- Rb2(O2)Br2 [P-3m1]: r2SCAN+rVV10 effective density of states in the valence band at 300 K 1.9e+20 cm^-3, energy separation to the next valence band of the same spin 0.01 eV, depth of the opposite-spin valence-band top below the VBM 0.01 eV
- monoclinic strontium tellurite (SrTeO3) [P21/c, #14]: GW (G₀W₀@r2SCAN) calculated direct gap Eg^dir 6.16 eV, renormalisation factor Z at the valence-band maximum 0.78, QP weight at the CBM 0.83, calculated band gap with SOC 5.97 eV, calculated smallest direct gap including spin–orbit coupling (SOC) 6.13 eV
- monoclinic SrReN3 [C2/c, #15]: DFT (r2SCAN) energy above the convex hull 0.0 meV atom⁻¹, energy of cohesion 5.43 eV atom⁻¹, crystallographic density Dx 6.21 g/cm^3, ΔHf (incl. SOC) -0.675 eV atom⁻¹
- hexagonal YAgGe [P-62m, #189]: DFT (r2SCAN) ε1 at 633 nm 8.7, imaginary dielectric function ε2(633 nm) 18